DFT results

Q: What does r²SCAN give for VMnAs2 in Pnnm?
A: The closest Mn–As contact distance is 2.54 Å and the closest V–As contact distance is 2.57 Å.

Q: What does r²SCAN give for Hf2MoPd in P4/mmm?
A: The free-carrier plasma frequency is 4.70 eV, the root mean square (RMS) electron velocity on the Fermi surface is 5.00 ×10⁵ m/s, the electrical resistivity times electron MFP is 12.1 ×10⁻¹⁶ Ω m², the lowest plasma frequency ω_p is 4.07 eV, the ω_p,max is 4.99 eV and the ρλ along the most favorable axis is 10.5 ×10⁻¹⁶ Ω m².

Task: estimate the r²SCAN result for Ru2YLa3 in C2/m.
Answer: average Bader volume of La 27.1 Å^3, average Bader volume of Y 19.4 Å^3 and average Bader volume of Ru 36.0 Å^3

Task: estimate the r²SCAN result for the 57Fe Mössbauer parameters of FeSi4As4 in P1.
Answer: iron isomer shift referenced to α-Fe foil 0.20 mm/s, Fe quadrupole splitting 0.44 mm/s, electric field gradient V_zz at Fe 2.61 ×10²¹ V/m² and asymmetry parameter of the electric field gradient at Fe 0.39

Q: What does r²SCAN give for GaTa6Sb in Pm-3?
A: The number of 5d electrons per tantalum atom in filled states is 4.1, the Ta 5d-band center vs. E_F (occupied states) is -1.96 eV, the number of 4s electrons per gallium atom in filled states is 1.1, the Ga 4s-band center vs. E_F (occupied states) is -7.23 eV, the number of 4p electrons per gallium atom in filled states is 2.6 and the Ga 4p-band center vs. E_F (occupied states) is -2.84 eV.

Q: What does r²SCAN give for LaIr2PdAl4 in R-3m?
A: The width of the hyperbolic frequency range is 0.00 eV and the mean imaginary part of the interband dielectric function from 800 to 2500 nm is 39.

Q: What does HSE give for CuZn2TeO6 in P21/c?
A: The computed bandgap is 3.34 eV.

Q: What does r²SCAN give for TiZr3Mg2C2 in P3m1?
A: The mean atomic volume is 18.2 Å^3/atom.